Compound	Symmetry	Theory	Volume per atom [Å³ per atom]
SnBiAs2	R3m	r2SCAN+rVV10	27